Compound & Symmetry & Case & Theory & Remark & Result \\
\hline
amorphous InGaZnO4 (a-InGaZnO4) & - & O atom (bonded to 3 In and 1 Zn; 2.91 Å from the defect) at interstitial H (charge -1; as a hydroxyl; nearest metals In at 2.5 Å, In at 2.5 Å, In at 2.6 Å, Zn at 2.9 Å and Ga at 3.1 Å) & HSE06 on r2SCAN geometries & such values missed their lab check; a learned potential made the glass; metals trap two of the electrons, and in HSE06 such forms are almost never as stable as charge +1; includes a lasting rearrangement of the glass & ¹⁷O QCC (C_Q) 2.55 MHz \\
amorphous In-Ga-O with In:Ga = 2:1 & - & O atom (bonded to 2 In and 1 Ga; 3.04 Å from the defect) at an O vacancy (charge 0; the missing O was bonded to 2 In and 1 Ga; nearest metals In at 1.7 Å, In at 1.7 Å, Ga at 2.6 Å, Ga at 3.1 Å and Ga at 3.3 Å) & r2SCAN & not checked against measurements; a learned potential made the glass; it may ionize in a larger cell; with the core hole its sign may differ & O 1s binding energy shift in the initial-state approximation, relative to the O mean in the pristine film -0.33 eV; defect-induced initial-state shift in the O 1s binding energy of the same atom 0.04 eV \\
gaseous PHCl & - & name: chlorohydridophosphorus & ωB97X-D3(BJ) & - & distance between P and H 1.421 Å; distance between P and Cl 2.036 Å; angle Cl-P-H 95 deg \\
Ni adatom on Al/Ni-terminated D513 Ni2Al3(01-11) & - & unreconstructed, termination with the lowest surface energy & PBEsol & the same calculation in r2SCAN missed its lab check on pure metals' adatoms; a lower form of the defect may exist; this ideal face wouldn't be stable in equilibrium & Em∥, migration barrier in the [100] direction 1.13 eV; sum of formation and migration energies for diffusion along [100], stoichiometric composition at 300 °C 2.51 eV; migration barrier perpendicular to [100] 1.86 eV; diffusion activation energy Q = E_f + Em across [100], stoichiometric crystal at 300 °C 3.24 eV \\
splitting of chemisorbed CH3CHCH into adsorbed CH3CHC and a hydrogen adatom on Al-terminated θ-CuAl2(001) & - & - & optB88-vdW//rev-vdW-DF2 & the same calculation in rev-vdW-DF2 missed its lab check & forward activation barrier from the adsorbed reactant 1.16 eV \\
clean (110) surface of tungsten & - & surface W atom (bonded to H and 10 W, and to C of the adsorbate; level with the adsorbate-free surface's top heavy atom) beside intact adsorbed acetylacetone (enol), θ = 0.88 nm⁻² & r2SCAN ΔSCF on r2SCAN+rVV10 geometries & its lab check passed, but had no case like this & W 4f7/2 core-level binding energy relative to EF (calibrated against one experimental peak) 31.28 eV; binding energy offset of the tungsten 4f7/2 photoemission peak from the substrate's own peak -0.11 eV; W 4f7/2 XPS shift due to initial-state effects, measured from the substrate's own peak 0.04 eV; screening component of the substrate-referenced tungsten 4f7/2 binding-energy shift -0.15 eV \\
amorphous Ga2O3 (a-Ga2O3) & - & O atom (bonded to 3 Ga at 1.84 to 1.92 Å) (the highest in coupling of 3 such), defect-free, melt-quenched sample 4 & LAK on r2SCAN geometries & such values missed their lab check; a learned potential made the glass & ¹⁷O QCC (C_Q) 5.77 MHz \\
CoSi2 & Fm-3m & free-standing 1.24 nm thick (100) film, 9 atomic layers, both faces Si-terminated, with 7.1 H atoms/nm² adsorbed in an ordered layer on the top face, 300 K, current along [001] & r2SCAN & not checked against measurements & G_ball/W 12.5 G₀/nm; Sharvin conductance per unit cross section GSh/A 0.780 ×10¹⁵ S/m²; ballistic conductance per unit area relative to bulk 0.984; ratio of electrical conductivity to that of the bulk for a common constant relaxation time 0.769; ballistic conductance ratio G/G_clean (same crystallographic direction) 0.853 \\
dissociative electron ionisation of an isolated TiO(OH) molecule into TiO⁺, neutral OH and 2 outgoing electrons & - & - & PBE0-D3(BJ)//ωB97X-D3(BJ) & not checked against measurements & 0 K thermochemical limit for the reaction 11.41 eV \\
diamond cubic Si & Fd-3m & Mg on Si's site, charge +1, spin 3/2, about Td symmetry, nucleus: Si with 4 Si at 2.35 to 2.36 Å, 5.93 Å from the atom with the most spin, mean of 12 alike & HSE06 & the isotropic part lacks core polarization & A_iso(²⁹Si) -4.33 MHz; anisotropic ²⁹Si hyperfine constant b (A∥ = a + 2b) -1.73 MHz \\
Y in place of Hf paired with a vacancy of O at the 180° domain wall on (010) in polar orthorhombic (Pca21) Hf0.5Zr0.5O2 & - & with the tetragonal pattern kept and the polar layers in register, cations ordered in planes that alternate along c, charge +1, defect at (0, 0, 0) and (0.25, -0.25, -0.25) of the non-polar parent's cell, 3-fold O site, one defect per 53 Å² of wall & LDA on r2SCAN+rVV10 geometries & not checked against measurements; uncorrected for its images' field, which can attract the wall; the defect changes its form as the wall passes & absolute difference in defect energy between the two domains 0.052 eV \\
gaseous SiF3I & - & name: trifluoroiodosilane & ωB97M-V//ωB97X-D3(BJ) & not checked against measurements & adiabatic electron affinity (EA_a) 0.73 eV; vertical detachment energy (VDE) of the anion 2.66 eV \\
NH2/H-terminated AlN(10-10) (one NH2 on each surface Al, one H on each surface N) & - & cell's unreacted N-H bonds (10, held in place) around the step N-H* + Hf(NMe2)4 → N-Hf(NMe2)3* + HNMe2, 0.9 nm² supercell & PBEsol Born charges & not checked against measurements; rough, from few k-points & total infrared stretching intensity before the reaction step, polarised perpendicular to the surface 138 km/mol \\
CH3OH(ads) → CH3(ads) + OH(ads) on NiSi2(111) with Si termination & - & - & r2SCAN+rVV10//rev-vdW-DF2 & not checked against measurements & ΔrE for separately adsorbed species -2.33 eV \\
gaseous Au(NH3)⁻ & - & in loosely held pieces, anion of: amminegold & ωB97M-V//ωB97X-D3(BJ) & - & multiplicity of the electronic ground state 1 \\
β-ZrF4 (100) surface & - & ligand transfer F* + GeCl4 → Cl* + GeFCl3, which hands Cl to a top Zr atom (originally bonded to 6 F), surface unit cell of 1.54 nm² & RPBE//r2SCAN+rVV10 & not checked against measurements & ΔE_ads before reaction (negative if bound) 0.65 eV; net reaction energy including product desorption, relative to the separated reactants 0.48 eV; ΔE from separated reactants to adsorbed products, prior to desorption 1.17 eV; E_des of the gaseous product -0.69 eV \\
rutile titanium(IV) oxide & - & Ga at the Ti position, charge 0, spin 1/2, about C1 symmetry, nucleus: O with 3 Ti at 1.92 to 2.01 Å, 2.74 Å from the atom with the most spin, mean of 2 alike & r2SCAN on HSE06 geometries & - & nuclear quadrupole coupling constant of ¹⁷O 1.32 MHz; net spin within the atom's Voronoi cell 0.026 electrons \\
AlN (wurtzite), La content 16.7% of all cation sites, La in alternate (0001) layers only & - & no applied stress or strain, modeled with an Al40La8N48 cell & r2SCAN+rVV10 & this method missed its lab check & ordinary component of the high-frequency dielectric tensor, E ⊥ c 5.26; ε∞ (E ∥ c) 5.12 \\
amorphous In-Ga-Zn oxide (In:Ga:Zn = 1:3:2) & - & O atom (neighbours Ga at 1.84 Å (which has 4 O), Ga at 1.88 Å (4 O), Zn at 1.96 Å (5 O); H at 2.25 Å; 2.25 Å from the defect) at interstitial H (charge 0; as H on metal; nearest metals Zn at 1.6 Å, In at 2.2 Å, Ga at 2.5 Å, Ga at 3.1 Å and Ga at 3.2 Å) & LAK on r2SCAN geometries & a learned potential made the glass; the structure isn't a minimum in HSE06; this form is never the stable one in HSE06 & A_iso(¹⁷O) -15.1 MHz; smallest-magnitude principal value of the ¹⁷O hyperfine tensor 4.3 MHz; intermediate-magnitude principal value of the ¹⁷O hyperfine tensor 4.7 MHz; largest-magnitude principal value of the ¹⁷O hyperfine tensor -54.2 MHz \\
zinc-blende GeSi & F-43m & interstitial Au & HSE06 & a lower state may be missing; a less sure level; this method missed its lab check on levels & 0–0 transition energy for hole capture starting from charge state 0 0.76 eV \\
gaseous Ir(NO) & - & name: nitrosyliridium & ωB97X-D3(BJ) & - & mode 1 harmonic frequency (4 modes sorted low to high) 362 cm-1; mode 2 harmonic frequency (4 modes sorted low to high) 363 cm-1; mode 3 harmonic frequency (4 modes sorted low to high) 728 cm-1; mode 4 harmonic frequency (4 modes sorted low to high) 1975 cm-1 \\
oxygen-vacancy–hydrogen complex near the interface of an amorphous Al2O3 film on amorphous InGa3Zn2O8 & - & in the amorphous InGa3Zn2O8, 2.6 Å away from interface 1 & r2SCAN & one site in one model; one charge is only metastable; the glass itself may hold the carrier; the passivant doesn't stay bonded at the defect; includes a wider rearrangement of the stack; the same calculation in HSE06 missed its lab check & thermodynamic transition level ε(+3/+1) relative to the valence band maximum of amorphous InGa3Zn2O8 1.74 eV \\
isolated Mo⁰–I⁰ atom pair & - & lowest state identified, atoms colliding head-on, vs. initial relative kinetic energy & scalar-relativistic LDA & not checked against measurements & minimum internuclear distance at a collision energy of 1 eV 1.983 Å; minimum internuclear distance at a collision energy of 3 eV 1.909 Å; minimum internuclear distance at a collision energy of 10 eV 1.748 Å; minimum internuclear distance at a collision energy of 30 eV 1.526 Å; minimum internuclear distance at a collision energy of 100 eV 1.238 Å; minimum internuclear distance at a collision energy of 300 eV 0.967 Å \\
bare TiN(100) & - & reaction MoOF4 → MoOF4* (between the inhibitors) at a full inhibitor layer of butanethiol (bound by BuSH → C4H9S* + ½ H2; 5.6 per nm²), less one molecule per cell,, 1.78 nm² cell & r2SCAN+rVV10 & not checked against measurements; the reference layer relaxed to a lower form; the top may be a constrained point on the way into the layer & TS energy relative to separated reactants -0.50 eV \\
N2H4* → 2 NH2* on Cp-precovered Ru(0001) (1.9 Cp/nm²) & - & supercell area of 1.59 nm² & harmonic transition-state theory on RPBE//rev-vdW-DF2 & any barrier to entering the layer is left out & log10 of the reactive sticking coefficient at 300 °C, neglecting site blocking by the layer -4.9 \\
isolated Li⁰–Bi⁰ atom pair & - & state: lowest found, energy reference: free atoms & scalar-relativistic LDA & not checked against measurements; lacks spin-orbit coupling, which matters here & interaction potential at an internuclear distance of 2.2 Å -1.327 eV; interaction potential at an internuclear distance of 2.4 Å -1.763 eV \\
β-trisilicon tetranitride & - & Si antisite on the N site, lowest-energy structure taken separately for each charge & HSE06 & its two charges lie on unlike sites or axes; not checked against measurements & defect level E(+1/-1) − Ev, hydrostatic strain with ΔV/V₀ = -1.5% 3.179 eV; defect level E(+1/-1) − Ev, hydrostatic strain with ΔV/V₀ = +1.5% 3.266 eV; Fermi level above EV at which the stable charge state changes between +1 and -1, with -2% biaxial strain in the (001) plane 2.804 eV; Fermi level above EV at which the stable charge state changes between +1 and -1, with +2% biaxial strain in the (001) plane 3.646 eV; (+1/-1) charge transition level above the VBM at -1% strain under uniaxial stress along [100], most favorable defect orientation 3.074 eV; (+1/-1) charge transition level above the VBM at +1% strain under uniaxial stress along [100], most favorable defect orientation 3.214 eV \\
alpha-cristobalite SiO2 (101) surface carrying 4.9 × 10¹⁴ single silanols/cm² & - & band of the bend of OH bonded to Si (mixed with the Si-O stretch of OH bonded to Si; motion of the slab's own bonds; the highest in wavenumber of 3 such; one mode per cell) at the reacting site after the step Hf-O-H* + ZrCl4 → Hf-O-ZrCl3* + HCl (earlier: HfCl4 binds at O-H and loses Cl as HCl, then H2O replaces the grafted group's Cl with OH, releasing HCl (three times)), 1.6 nm² supercell & r2SCAN+rVV10 & not checked against measurements; the product may have lower forms & infrared intensity I⊥ (per cell, field perpendicular to the surface plane) 1.5 km/mol \\
RhCl(PF3)2 + SiH4 → RhH(SiH3)Cl(PF3)2 (gas phase, oxidative addition) & - & - & ωB97X-D3(BJ) & - & entropy change of the reaction at 298 K and 1 bar -131.1 J/(mol K); zero-point vibrational energy contribution to the heat of reaction 5.6 kJ mol⁻¹ \\
AlF3···CH3 pre-reaction complex for gas-phase abstraction leading to AlF2 + CH3F & - & spin doublet & PW6B95-D3(BJ)//ωB97X-D3(BJ) & not checked against measurements & ΔH(298 K) relative to separated reactants -49.2 kJ mol⁻¹ \\
decomposition of adsorbed SiF3N(CH3)2 to adsorbed N(CH3)2 and adsorbed SiF3 on Co/Si-terminated CoSi(100) & - & - & harmonic transition-state theory on r2SCAN+rVV10//rev-vdW-DF2 & the same calculation in rev-vdW-DF2 missed its lab check on barriers; a lower minimum than the products' lies just after the saddle; the saddle is mainly another motion than the bond's breaking; the slab's lower magnetic state isn't used & log10 kb (s⁻¹ per site, unit coverages) at 300 °C 1.6 \\
4H-carborundum & - & native Si interstitial, total spin moment of 1 μB in the +3 charge state and 0 μB in the +2 charge state & r2SCAN + one-dimensional multiphonon theory with HSE06 coupling & one charge is never the lowest (negative U); other routes probably dominate; the repulsion is overstated; such values missed their lab check badly, and real capture can be far faster & direct NMP hole capture cross section, 300 K, charge state +2 5.9e-23 cm² \\